Calculated properties

| Compound | Space group | System | Theory | Result |
|---|---|---|---|---|
| rhombohedral MgZnO2 | R-3m, No. 166 | point defect V_O⁰, vs. pure elements, 52 atoms/cell | DFT-r2SCAN | defect formation energy 5.67 eV |
| tetragonal MgCd2ZnSe4 | I-4, No. 82 | - | DFT-PBE | effective mass of electrons 0.10 m₀ |